Calculated properties

Formula; Space group; Theory; one-dimensional root-mean-square displacement of fluorine at 298 K from r2SCAN [Å]
ZnPdF6; R-3, rhombohedral; r2SCAN, harmonic; 0.113